Task: estimate the r²SCAN result for Ba<sub>3</sub>Mn<sub>2</sub>S<sub>7</sub> (space group I4/mmm, #139) (temp. 300 K).
Answer: cubic forces at classical thermal displacements percent of harmonic 25, four phonon percent of heat carrying phonons scattering 12 and tunnelling percent of conductivity 22

Task: estimate the r²SCAN result for half-Heusler ErNiSb (space group F-43m) (at 300 K).
Answer: cubic forces at classical thermal displacements percent of harmonic 14, four phonon percent of heat carrying phonons scattering 7 and tunnelling percent of conductivity 1

Q: What does r²SCAN+rVV10 give for BaAl<sub>2</sub>Se<sub>2</sub>S<sub>2</sub> (space group Cccm, #66) (temp. 600 K)?
A: The cubic forces at classical thermal displacements percent of harmonic is 25, the four phonon percent of heat carrying phonons scattering is 13 and the tunnelling percent of conductivity is 11.

Task: estimate the r²SCAN+rVV10 result for Bi<sub>2</sub>In<sub>4</sub>S<sub>9</sub> (space group P2<sub>1</sub>/m, #11) (temp. 300 K).
Answer: cubic forces at classical thermal displacements percent of harmonic 18, four phonon percent of heat carrying phonons scattering 17 and tunnelling percent of conductivity 32

Q: What does r²SCAN+rVV10 give for AgCuInGaTe<sub>4</sub> (space group I-4, #82) (temp. 300 K)?
A: The cubic forces at classical thermal displacements percent of harmonic is 22, the four phonon percent of heat carrying phonons scattering is 21 and the tunnelling percent of conductivity is 2.

Task: estimate the r²SCAN result for ilmenite-type NaBiO<sub>3</sub> (temp. 300 K).
Answer: cubic forces at classical thermal displacements percent of harmonic 16, four phonon percent of heat carrying phonons scattering 8 and tunnelling percent of conductivity 4

Q: What does r²SCAN give for AgCuGa2Se4 (space group I-4) (at 300 K)?
A: The cubic forces at classical thermal displacements percent of harmonic is 22, the four phonon percent of heat carrying phonons scattering is 21 and the tunnelling percent of conductivity is 5.

Q: What does r²SCAN give for Zr<sub>2</sub>Al<sub>4</sub>C<sub>5</sub> (space group R-3m, #166) (temp. 300 K)?
A: The cubic forces at classical thermal displacements percent of harmonic is 13, the four phonon percent of heat carrying phonons scattering is 3 and the tunnelling percent of conductivity is 1.

Task: estimate the r²SCAN result for La<sub>3</sub>WO<sub>6</sub>(BO<sub>3</sub>) (space group P6<sub>3</sub>, #173) (temp. 600 K).
Answer: cubic forces at classical thermal displacements percent of harmonic 20, four phonon percent of heat carrying phonons scattering 23 and tunnelling percent of conductivity 59

Q: What does r²SCAN give for NaYMgWO<sub>6</sub> (space group P2<sub>1</sub>, #4) (temp. 600 K)?
A: The cubic forces at classical thermal displacements percent of harmonic is 21, the four phonon percent of heat carrying phonons scattering is 9 and the tunnelling percent of conductivity is 28.

Q: What does r²SCAN+rVV10 give for GaSiTe (space group R-3m, #166) (temp. 300 K)?
A: The cubic forces at classical thermal displacements percent of harmonic is 16, the four phonon percent of heat carrying phonons scattering is 16 and the tunnelling percent of conductivity is 0.00.

Q: What does r²SCAN give for Sr<sub>2</sub>P<sub>2</sub>TeO<sub>9</sub> (space group P-1, #2) (temp. 600 K)?
A: The cubic forces at classical thermal displacements percent of harmonic is 19, the four phonon percent of heat carrying phonons scattering is 26 and the tunnelling percent of conductivity is 52.

Q: What does r²SCAN give for HfTeO<sub>5</sub> (space group C2/c, #15) (temp. 600 K)?
A: The cubic forces at classical thermal displacements percent of harmonic is 18, the four phonon percent of heat carrying phonons scattering is 12 and the tunnelling percent of conductivity is 13.

Q: What does r²SCAN give for VSe (space group P6<sub>3</sub>/mmc, #194) (temp. 600 K)?
A: The cubic forces at classical thermal displacements percent of harmonic is 26, the four phonon percent of heat carrying phonons scattering is 19 and the tunnelling percent of conductivity is 3.

Q: What does r²SCAN give for SnSi<sub>2</sub>O<sub>6</sub> (space group C2/c, #15) (temp. 600 K)?
A: The cubic forces at classical thermal displacements percent of harmonic is 19, the four phonon percent of heat carrying phonons scattering is 15 and the tunnelling percent of conductivity is 9.

Task: estimate the r²SCAN result for MnV<sub>3</sub>S<sub>8</sub> (space group P6<sub>3</sub>mc, #186) (temp. 600 K).
Answer: cubic forces at classical thermal displacements percent of harmonic 26, four phonon percent of heat carrying phonons scattering 10 and tunnelling percent of conductivity 15

Q: What does r²SCAN give for CaYCuTeS<sub>2</sub> (space group Cmcm, #63) (temp. 300 K)?
A: The cubic forces at classical thermal displacements percent of harmonic is 21, the four phonon percent of heat carrying phonons scattering is 8 and the tunnelling percent of conductivity is 5.

Task: estimate the r²SCAN result for τ7-Fe<sub>2</sub>Al<sub>3</sub>Si<sub>3</sub> (temp. 300 K).
Answer: cubic forces at classical thermal displacements percent of harmonic 14, four phonon percent of heat carrying phonons scattering 11 and tunnelling percent of conductivity 34

Q: What does r²SCAN give for Ba<sub>2</sub>IrO<sub>5</sub> (space group Pnma, #62) (temp. 300 K)?
A: The cubic forces at classical thermal displacements percent of harmonic is 18, the four phonon percent of heat carrying phonons scattering is 11 and the tunnelling percent of conductivity is 19.

Q: What does r²SCAN give for NaScGe2O6 (space group C2/c) (at 600 K)?
A: The cubic forces at classical thermal displacements percent of harmonic is 22, the four phonon percent of heat carrying phonons scattering is 33 and the tunnelling percent of conductivity is 45.

Task: estimate the r²SCAN+rVV10 result for luzonite-type In<sub>0.25</sub>Ga<sub>0.75</sub>As (temp. 600 K).
Answer: cubic forces at classical thermal displacements percent of harmonic 23, four phonon percent of heat carrying phonons scattering 19 and tunnelling percent of conductivity 2

Task: estimate the r²SCAN+rVV10 result for RbGdSe<sub>2</sub> (space group R-3m, #166) (temp. 300 K).
Answer: cubic forces at classical thermal displacements percent of harmonic 21, four phonon percent of heat carrying phonons scattering 9 and tunnelling percent of conductivity 2

Q: What does r²SCAN give for AuAlS2 (space group P63/mmc) (at 300 K)?
A: The cubic forces at classical thermal displacements percent of harmonic is 17, the four phonon percent of heat carrying phonons scattering is 10 and the tunnelling percent of conductivity is 1.

Q: What does r²SCAN give for Gd2ZrO5 (space group Cmcm) (at 300 K)?
A: The cubic forces at classical thermal displacements percent of harmonic is 14, the four phonon percent of heat carrying phonons scattering is 6 and the tunnelling percent of conductivity is 4.

Task: estimate the r²SCAN result for Au<sub>2</sub>S (space group Pn-3m, #224) (temp. 300 K).
Answer: cubic forces at classical thermal displacements percent of harmonic 20, four phonon percent of heat carrying phonons scattering 37 and tunnelling percent of conductivity 10

Q: What does r²SCAN give for AgCrZrS4 (space group Imma) (at 600 K)?
A: The cubic forces at classical thermal displacements percent of harmonic is 28, the four phonon percent of heat carrying phonons scattering is 20 and the tunnelling percent of conductivity is 23.

Q: What does r²SCAN+U give for Ba4CoNbO8 (space group Cmmm) (at 600 K)?
A: The cubic forces at classical thermal displacements percent of harmonic is 22, the four phonon percent of heat carrying phonons scattering is 12 and the tunnelling percent of conductivity is 20.

Q: What does r²SCAN+rVV10 give for ZnGaSnSb<sub>3</sub> (space group Imm2, #44) (temp. 300 K)?
A: The cubic forces at classical thermal displacements percent of harmonic is 19, the four phonon percent of heat carrying phonons scattering is 16 and the tunnelling percent of conductivity is 1.

Task: estimate the r²SCAN result for SrY<sub>2</sub>O<sub>4</sub> (space group Cmcm, #63) (temp. 300 K).
Answer: cubic forces at classical thermal displacements percent of harmonic 15, four phonon percent of heat carrying phonons scattering 10 and tunnelling percent of conductivity 4

Task: estimate the r²SCAN result for X1-Er<sub>2</sub>SiO<sub>5</sub> (temp. 300 K).
Answer: cubic forces at classical thermal displacements percent of harmonic 13, four phonon percent of heat carrying phonons scattering 12 and tunnelling percent of conductivity 16

Q: What does r²SCAN+U give for NiTi3V2(PO4)6 (space group R3) (at 600 K)?
A: The cubic forces at classical thermal displacements percent of harmonic is 19, the four phonon percent of heat carrying phonons scattering is 23 and the tunnelling percent of conductivity is 42.

Task: estimate the r²SCAN result for rock salt ScS (temp. 300 K).
Answer: cubic forces at classical thermal displacements percent of harmonic 18, four phonon percent of heat carrying phonons scattering 41 and tunnelling percent of conductivity 0.00